When the reaction Zn-O-H* + ZnEt2 → Zn-O-ZnEt* + C2H6 (next cycle's ligand exchange; following O-H* + ZnMe2 → O-ZnMe* + CH4 and then O-ZnMe* + H2O → O-Zn(OH)* + CH4; the grafted Zn is bonded to one O and one OH of the surface) on α-cristobalite SiO2(101) with 4.9 single silanols per nm² (1.63 nm² cell) is calculated with HSE06-D3(BJ)//r2SCAN+rVV10 (remark: r2SCAN+rVV10 missed its lab check on barriers; a barrierless path may exist; the reference surface relaxed to a lower form), the energy barrier relative to the adsorbed reactants is 1.20 eV, the transition state energy ETS referenced to the non-interacting reactants is 0.50 eV, the ΔE‡_rev (adsorbed products → TS) is 1.59 eV and the maximum rise in energy from any state to a later one on the full reaction and desorption profile is 1.20 eV.